Simulation summary

| Formula | Symmetry | System | Method | Remark | Isotropic hyperfine coupling constant of ¹⁷⁷Hf [MHz] | Dipolar ¹⁷⁷Hf hyperfine coupling constant T (A∥ = a_iso + 2T) [MHz] |
|---|---|---|---|---|---|---|
| monoclinic HfO2 | P21/c | Br on O's site, charge 0, spin 1/2, on the O site with 3 Hf at a mean 2.08 Å, about C1 symmetry, nucleus: Hf with 7 O at 2.04 to 2.28 Å, 3.05 Å from the atom with the most spin | DD-PBE0 on HSE06 geometries | hardly checked against measurements for such a metal; the orbital term is left out, and may be large; the isotropic part lacks core polarization | -19.6 | 6.36 |